Calculated properties

Q: What does PBEsol ΔSCF on r2SCAN+rVV10 geometries give for an Al atom (bonded to 3 C, and to O of the surface) of intact adsorbed AlMe3 on a-Al₂O₃ (7.2 OH/nm²) (coverage 0.90 × 10¹⁴ cm⁻²) (remark: not checked against measurements; one small patch, and a learned potential made the glass; the surface is metastable, as it has a lower form; at best metastable, as a reacted form is lower; a bond of the surface opens)?
A: The core-level Al 2p3/2 binding-energy shift (relative to Al bonded to 3 C in gaseous AlMe3) is -2.41 eV.

Q: What does collision-limit rate theory on CCSD(T)//ωB97X-D3(BJ) give for the gas-phase formation of Zr(C₂H₅)F₃ and Zn(C₂H₅)F from ZrF₄ and Zn(C₂H₅)₂ via ligand exchange (remark: not checked against measurements; no saddle was found, and the real rate may be far lower)?
A: The log10 of an upper bound on the rate constant in cm³ molecule⁻¹ s⁻¹ (100 °C, high-pressure limit) is -23.7, the log10 of an upper bound on the rate constant in cm³ molecule⁻¹ s⁻¹ (200 °C, high-pressure limit) is -20.5, the log10 of an upper bound on the rate constant in cm³ molecule⁻¹ s⁻¹ (300 °C, high-pressure limit) is -18.3 and the log10 of an upper bound on the rate constant in cm³ molecule⁻¹ s⁻¹ (400 °C, high-pressure limit) is -16.8.

Task: estimate the RPBE on rescaled rev-vdW-DF2 geometries result for Co/Si-terminated CoSi₂(110) with one Co atom 3.8 Å below the surface replaced by W (remark: the same calculation in rev-vdW-DF2 missed its lab check on pure metals; metastable, as the impurity lies lower away from the site).
Answer: substitution energy (W taken from solid W, Co returned to ferromagnetic solid Co) 2.49 eV

Task: estimate the ωB97M-V//ωB97X-D3(BJ) result for the gas-phase dissociation Al(EtCp)Me2⁺ → AlMe2 + EtCp⁺ (remark: not checked against measurements; a ground state's spin is unsure).
Answer: dissociation energy at 0 K 3.82 eV